Calculated properties

When LiYTi2O6 (R3) (on the lattice of LiScTi2O6) is calculated with GGA-PBEsol, the calculated bandgap energy is 3.20 eV.
We ran r²SCAN on CaAl2As2 (R-3m) and found that its calculated bandgap energy is 0.48 eV.
When Au3InSn2 (P4mm) is calculated with vdW-DF-C09, the calculated bandgap energy is 0.00 eV.
We ran DD-r2SCANH on Zn3CdGa2N2O4 (P1) and found that its calculated bandgap energy is 2.41 eV.
We ran r²SCAN on SnGeSSe3 (P2_1/m) and found that its calculated bandgap energy is 0.50 eV.
We ran HSE on Pb2MgZnS4 (Pmm2) and found that its calculated bandgap energy is 1.34 eV.
When CS2 (carbon disulfide) (Pbcn) (at 6 GPa) is calculated with GW (G0W0 from PBEsol), the calculated bandgap energy is 3.13 eV.
We ran OFR2 on CdGa2 (I4/mmm) (on the lattice of InGa2) and found that its calculated bandgap energy is 0.00 eV.
We ran SCAN on Mg5PdIn2 (I4/mmm) (-0.5% biaxial strain in the (001) plane) and found that its calculated bandgap energy is 0.00 eV.
When V2MoTe6 (C2/m) (+1.5% uniaxial strain along [100]) is calculated with HSE06+D3(BJ), the calculated bandgap energy is 0.00 eV.
When BaVSbO6 (P312) (on the lattice of BaTaSbO6) is calculated with DD-RSH-CAM, the calculated bandgap energy is 4.08 eV.
When CsRbO8BrCl (R3m) is calculated with GGA-PBEsol, the calculated bandgap energy is 3.31 eV.
We ran mBJ on ZrGeO4 (I41/a) (+2.25% shear strain between [100] and [001]) and found that its calculated bandgap energy is 5.29 eV.
When CoNi4Ru2Al4 (P3m1) (+0.75% shear strain between [11-20] and [1-100]) is calculated with HSE, the calculated bandgap energy is 0.00 eV.
When delafossite LaCuO2 (R-3m) (+1.6% biaxial strain in the (10-10) plane, other dimensions held) is calculated with HSE, the calculated bandgap energy is 3.88 eV.
We ran rev-vdW-DF2 on Sn2WMoS8 (P3m1) (-1.5% uniaxial strain along [1-100]) and found that its calculated bandgap energy is 0.00 eV.